Within DFT-LDA, perovskite-type SrTiO3 in which barium replaces 1 of the strontium atoms in 4 formula units ((111) film at -2% biaxial strain, space group Pm, pseudocubic axes a ≤ b ≤ c) (remark: not checked against measurements; functionals disagree on how polar it is; for one orientation of the dopants; the cell is polar, so this may be a frozen ferroelectric's response; omits the quantum motion that keeps real SrTiO3 non-polar; includes local shifts around the defects) is found to have a P_ion (formal charges) of 3.3 μC cm⁻².
Within GGA-PBEsol, rutile TiO2 with 2 La for Ti and 1 O vacancy in 12 formula units (lowest arrangement found, stress-free, space group P1, the ideal rutile cell's axes a ≤ b) (remark: not checked against measurements; the rutile cell is probably only metastable; the rutile cell is partly reconstructed; the rutile cell can't hold a distortion that may lower it; an anion lies between two sites, so this means little; the cell is polar, so this may be a frozen ferroelectric's response; undoped rutile TiO2 comes out much too soft; includes local shifts around the defects) is found to have a P_ion (formal charges) of 33.8 μC cm⁻².
(Pb, Ta) co-doped rutile TiO2 with 1 Pb and 2 Ta on Ti sites in 8 formula units (lowest-energy configuration found, relaxed to zero stress, space group Cm, parent rutile axes with a ≤ b) was studied in DFT-LDA (remark: not checked against measurements; the cell is polar, so this may be a frozen ferroelectric's response; undoped rutile TiO2 comes out much too soft; includes local shifts around the defects), where its P_ion (formal charges) equals 15.6 μC cm⁻².
Within GGA-PBEsol, rutile-phase TiO2 containing 1 La in place of Ti and 1 Cl in place of O per 8 formula units (lowest-energy config. found, stress = 0, s.g. Imm2, ideal-rutile axes a ≤ b) (remark: not checked against measurements; the cell is polar, so this may be a frozen ferroelectric's response; undoped rutile TiO2 comes out much too soft; includes local shifts around the defects) is found to have a P_ion (formal charges) of 17.1 μC cm⁻².
a rutile cell of 16 TiO2 formula units with 2 Ti replaced with Al and 1 O atom removed (lowest-energy arrangement considered, +1% biaxial epitaxial strain, (101) film, SG P1, axes as in ideal rutile) was studied in DFT-LDA (remark: not checked against measurements; the rutile cell can't hold a distortion that may lower it; for one orientation of the dopants; the cell is polar, so this may be a frozen ferroelectric's response; undoped rutile TiO2 comes out much too soft; includes local shifts around the defects), where its P_ion (formal charges) equals 7.9 μC cm⁻².
perovskite-type SrTiO3 in which barium replaces 3 of the strontium atoms in 4 formula units (most stable configuration found, stress-free, Pm symmetry, pseudocubic setting (a ≤ b ≤ c)) was studied in GGA-PBEsol (remark: not checked against measurements; a lower form of the perovskite cell exists; the cell is polar, so this may be a frozen ferroelectric's response; omits the quantum motion that keeps real SrTiO3 non-polar; includes local shifts around the defects), where its P_ion (formal charges) equals 21.1 μC cm⁻².
anatase TiO2 with 1 Mg for Ti and 1 O vacancy in 16 formula units (lowest arrangement found, stress-free, space group Pm, the ideal anatase cell's axes a ≤ b) was studied in GGA-PBEsol (remark: not checked against measurements; the cell is polar, so this may be a frozen ferroelectric's response; includes local shifts around the defects), where its P_ion (formal charges) equals 1.6 μC cm⁻².
the 16-formula-unit anatase TiO2 cell containing 2 Er_Ti and 1 oxygen vacancy (V_O) (lowest-energy configuration found, zero stress, space group P1, axes of the ideal anatase cell with a ≤ b) was studied in GGA-PBEsol (remark: not checked against measurements; the anatase cell is probably only metastable; functionals disagree on whether it's polar; the cell is polar, so this may be a frozen ferroelectric's response; includes local shifts around the defects), where its P_ion (formal charges) equals 2.8 μC cm⁻².
Within GGA-PBEsol, a rutile cell of 12 TiO2 formula units with 2 Ti replaced with Al and 1 O atom removed (stress-free P1 structure, single quasirandom configuration, undistorted rutile axes chosen so that a ≤ b) (remark: not checked against measurements; the cell is polar, so this may be a frozen ferroelectric's response; undoped rutile TiO2 comes out much too soft; includes local shifts around the defects) is found to have a P_ion (formal charges) of 3.4 μC cm⁻².
Within GGA-PBEsol, Ba-doped rutile TiO2 with 1 Ba replacing Ti and 2 interstitial H per 16 formula units (lowest-energy configuration in the search, zero-stress geometry, symmetry P1, a ≤ b along the parent rutile axes) (remark: not checked against measurements; the rutile cell is partly reconstructed; the rutile cell can't hold a distortion that may lower it; the cell is polar, so this may be a frozen ferroelectric's response; undoped rutile TiO2 comes out much too soft; includes local shifts around the defects) is found to have a P_ion (formal charges) of 20.7 μC cm⁻².
Within GGA-PBEsol, anatase-type TiO2 with Ti-site co-doping by 1 Zn and 2 Ta per 8 formula units (lowest-energy arrangement identified, unstressed, Cm, a ≤ b in the ideal anatase setting) (remark: not checked against measurements; the cell is polar, so this may be a frozen ferroelectric's response; includes local shifts around the defects) is found to have a P_ion (formal charges) of 2.2 μC cm⁻².
layered perovskite Sr3Ti2O7 (Ruddlesden-Popper type) with Zr occupying 2 of the Ti sites in every 2 formula units (lowest arrangement found, stress-free, space group P21, the ideal Ruddlesden-Popper cell's axes a ≤ b) was studied in DFT-LDA (remark: not checked against measurements; functionals disagree on whether it's polar; the cell is polar, so this may be a frozen ferroelectric's response; includes local shifts around the defects), where its P_ion (formal charges) equals 1.2 μC cm⁻².
a TiO2/ZrO2 superlattice (rutile phase, (110) stacking) (alternating layers 3 and 1 cation planes thick, no external stress, space group Pm, ideal rutile setting with a ≤ b) was studied in GGA-PBEsol (remark: not checked against measurements; the rutile cell can't hold a distortion that may lower it; functionals give different space groups; the cell is polar, so this may be a frozen ferroelectric's response; undoped rutile TiO2 comes out much too soft), where its P_ion (formal charges) equals 8.3 μC cm⁻².
Within r²SCAN+rVV10, perovskite-type SrTiO3 in which hafnium replaces 1 of the titanium atoms in 4 formula units (P4 phase, (001) film, biaxial strain of -2%, a ≤ b in pseudocubic notation) (remark: not checked against measurements; for one orientation of the dopants; the cell is polar, so this may be a frozen ferroelectric's response; omits the quantum motion that keeps real SrTiO3 non-polar; includes local shifts around the defects) is found to have a P_ion (formal charges) of 11.2 μC cm⁻².
Within DFT-LDA, perovskite-phase CaTiO3 with La occupying 2 of the Ca sites and Ga occupying 2 of the Ti sites in 8 formula units (single SQS, zero stress, space group Pm, pseudocubic axes a ≤ b ≤ c) (remark: not checked against measurements; the perovskite cell's tilts and polarity may come from its cation order; the cell is polar, so this may be a frozen ferroelectric's response; includes local shifts around the defects) is found to have a P_ion (formal charges) of 1.1 μC cm⁻².
Within GGA-PBEsol, SrTiO3 (perovskite) ((001) film at 0% biaxial strain, space group Cc, pseudocubic axes a ≤ b) (remark: not checked against measurements; functionals disagree on how polar it is; the cell is polar, so this may be a frozen ferroelectric's response; its symmetry isn't settled; omits the quantum motion that keeps real SrTiO3 non-polar) is found to have a P_ion (formal charges) of 13.9 μC cm⁻².